compound & symmetry & case & functional & remark & result \\
\hline
Rh & Fm-3m & free-standing 3.08 nm thick (111) film, 14 atomic layers, with 8 O atoms/nm² adsorbed in an ordered layer on the top face, 300 K, current along [10-1], by projection on atomic spheres & DFT-r2SCAN & - & share of the ballistic conductance (layer 6 from the top) 7.1 %; share of the ballistic conductance (layer 7 from the top) 7.0 %; share of the ballistic conductance (layer 8 from the top) 7.1 %; share of the ballistic conductance (layer 9 from the top) 7.0 %; share of the ballistic conductance (layer 10 from the top) 7.1 %; share of the ballistic conductance (layer 11 from the top) 6.9 % \\
TaN & Fm-3m & suspended (110)-oriented film, 1.87 nm in thickness,, 12-layer slab at 300 K, current in the [1-10] direction, from site projections within atomic spheres & DFT-r2SCAN & magnetic here, unlike the bulk, perhaps spuriously & share of the ballistic conductance (layer 7 from the top, Ta/N) 8.0 %; share of the ballistic conductance (layer 8 from the top, Ta/N) 8.0 %; share of the ballistic conductance (layer 9 from the top, Ta/N) 8.4 %; share of the ballistic conductance (layer 10 from the top, Ta/N) 7.1 %; share of the ballistic conductance (layer 11 from the top, Ta/N) 7.0 %; share of the ballistic conductance (layer 12 from the top, Ta/N) 11.4 % \\
OsSi & Pm-3m & free-standing [100] nanowire (d = 0.94 nm), 16 atoms per unit cell, composition Os$_8$Si$_8$, T = 300 K, transport along the wire axis, projected onto atomic spheres & DFT-r2SCAN & magnetic here, unlike the bulk, perhaps spuriously; functionals differ widely on its moments; its moments gain little, and may vanish with more k-points & share of the ballistic conductance (on the undercoordinated atoms) 80.0 % \\
CuAl$_2$ & I4/mcm & suspended (101)-oriented film, 0.75 nm in thickness,, 12 atomic layers, Al termination top and bottom, bulk-truncated d$_{12}$(Al–Cu) = 0.34 Å, ordered Cl adatoms (4.3 nm⁻²) on the top face only, 300 K, I ∥ [1-1-1], site-projected within atomic spheres & DFT-r2SCAN & - & share of the ballistic conductance (layer 12 from the top, Al) 7.5 % \\
Ta2N & P-3m1 & free-standing 1.87 nm thick (01-11) film, 24 atomic layers, both faces Ta-terminated and cut 0.18 Å above the next N layer, 300 K, current along [2-1-10], by projection on atomic spheres & DFT-r2SCAN & - & share of the ballistic conductance (layer 7 from the top, Ta) 5.7 %; share of the ballistic conductance (layer 8 from the top, N) 0.8 %; share of the ballistic conductance (layer 9 from the top, Ta) 5.3 %; share of the ballistic conductance (layer 10 from the top, Ta) 5.9 %; share of the ballistic conductance (layer 11 from the top, N) 0.8 %; share of the ballistic conductance (layer 12 from the top, Ta) 5.8 % \\
OsAl & Pm-3m & suspended (100)-oriented film, 0.45 nm in thickness,, 3 atomic layers thick, Al-terminated top and bottom, current in the [010] direction at 300 K, site-projected within atomic spheres & DFT-r2SCAN & the relaxation wasn't fully converged; magnetic here, unlike the bulk, perhaps spuriously & share of the ballistic conductance (layer 1 from the top, Al) 12.7 %; share of the ballistic conductance (layer 2 from the top, Os) 74.6 % \\
MoSi$_2$ & I4/mmm & free-standing [110] nanowire (d = 2 nm), 106 atoms per unit cell, composition Mo$_{36}$Si$_{70}$, T = 300 K, transport along the wire axis, projected onto atomic spheres & DFT-r2SCAN & magnetic here, unlike the bulk, perhaps spuriously; functionals differ widely on its moments; its moments gain little, and may vanish with more k-points; the k-mesh may miscount a channel & share of the ballistic conductance (on the undercoordinated atoms) 77.0 % \\
IrSi & Pnma & suspended (001)-oriented film, 1.88 nm in thickness,, 24 atomic layers thick, Si surface and Ir subsurface layers 0.89 Å apart on each side before relaxation, [010] transport at 300 K, resolved by projection onto atom-centered spheres & DFT-r2SCAN & - & share of the ballistic conductance (layer 1 from the top, Si) 1.9 %; share of the ballistic conductance (layer 2 from the top, Ir) 6.3 %; share of the ballistic conductance (layer 3 from the top, Ir) 11.7 %; share of the ballistic conductance (layer 4 from the top, Si) 1.0 %; share of the ballistic conductance (layer 5 from the top, Si) 0.8 %; share of the ballistic conductance (layer 6 from the top, Ir) 6.0 % \\